Calculated properties

amorphous InGaZnO$_4$ with 6.9×10¹⁴ OH/cm², reaction O-Sn(OMe)3* + H2O → O-Sn(OH)(OMe)2* + MeOH (co-reactant's ligand exchange; following O-H* + Sn(OMe)4 → O-Sn(OMe)3* + MeOH; the grafted Sn is bonded to one O and one OH of the surface), 1.16 nm² slab cell / ωB97M-V//r2SCAN+rVV10 (remark: not checked against measurements; one patch of a glass that a learned potential made) / reactant adsorption energy (negative if bound) -1.02 eV / ΔE$_{rxn}$ from the separated reactants to the separated products 0.25 eV / E$_{rxn}$ at the most stable site found (separated products vs. separated reactants) 0.00 eV / reaction energy ΔE, separated reactants → adsorbed products (before desorption) -0.65 eV / desorption energy E$_{des}$ (gaseous product) 0.90 eV
amorphous Al2O3 with 7.2 F per nm², ligand transfer F* + BCl3 → Cl* + BFCl2, which hands Cl to a top Al atom (originally bonded to 2 O and 2 F), 1.11 nm² cell / HSE06-D3(BJ)//r2SCAN+rVV10 (remark: not checked against measurements; one patch of a glass that a learned potential made; the surface is metastable, as it has a lower form) / reactant adsorption energy before reaction (negative means binding) -0.59 eV / ΔE$_{rxn}$ (separated reactants → separated products) -0.42 eV / reaction energy before product desorption, relative to the separated reactants -0.90 eV / desorption energy of the product molecule 0.48 eV
otherwise hydrogen-covered (110) surface of silicon, reaction Si2Cl6(g) → Si2Cl5* + Cl* (dissociative adsorption) at two bonded surface atoms (bare Si and bare Si), periodic cell with a 1.25 nm² cross section / HSE06-D3(BJ)//r2SCAN+rVV10 (remark: not checked against measurements) / E$_{ads}$ before reaction (negative = bound) -0.60 eV / reaction energy ΔE$_r$ with respect to the isolated reactants -2.49 eV
β-Si$_3$N$_4$(0001) surface with 6.0 NH$_2$/nm² and 6.0 NH/nm², reaction N-GaMe2* + NH3 → N-GaMe(NH2)* + CH4 (co-reactant's ligand exchange; following N-H* + GaMe3 → N-GaMe2* + CH4; the grafted Ga is bonded to one N and one NH2 of the surface), 1.50 nm² slab cell / r2SCAN+rVV10 (remark: not checked against measurements) / reactant adsorption energy (negative if bound) -0.46 eV / ΔE$_{rxn}$ from the separated reactants to the separated products -0.60 eV / E$_{rxn}$ at the most stable site found (separated products vs. separated reactants) -0.89 eV / reaction energy ΔE, separated reactants → adsorbed products (before desorption) -0.77 eV / desorption energy E$_{des}$ (gaseous product) 0.17 eV